First-principles data

Calculations on a Ge–Be defect pair (Ge$_{Si}$–Be$_{Si}$) in 4H-SiC (space group P6$_{3}$mc) (4H phase, net charge -1, total spin 1/2, both on silicon h sites, approximate point group C1) with HSE06 yield a net spin on all the Be atoms of 0.05 electrons, a net spin on all the C atoms of 0.91 electrons, a net spin on all the Ge atoms of 0.01 electrons and a net spin on all the Si atoms of 0.03 electrons.